formula  case  functional  remark  position of the vertical +2 → +1 level above the top of the valence band of GaN [eV]  energy gained by relaxing the defect in charge state +1 from the geometry of charge state +2 [eV]  position of the vertical +1 → +2 level above the top of the valence band of GaN [eV]  energy gained by relaxing the defect in charge state +2 from the geometry of charge state +1 [eV]  offset ΔQ of the potential energy minima in the configuration coordinate diagram, +2/+1 [amu^½ Å]
nitrogen vacancy near the SiO2/GaN(1-100) interface  6.2 Å into the GaN from interface 2, site bonded to 4 Ga  hybrid DFT (HSE06)  one site in one model; a metastable level; this method missed its lab check  1.30  0.95  -0.41  0.76  3.8
nitrogen vacancy near the Al2O3/GaN(0001) interface  GaN side of interface 2, the N-face (000-1) of GaN facing Al2O3, 3.5 Å in, 4 Ga neighbours  hybrid DFT (HSE06)  one site in one model; a metastable level; this method missed its lab check  1.58  0.98  -0.29  0.89  3.6